{"formula": "Zr4Ta2C5", "sg": "C2/m", "case": "(110) surface, d_slab = 9.3 Å", "xc": "GGA-PBEsol", "surface energy per unit area [J/m²]": 2.88}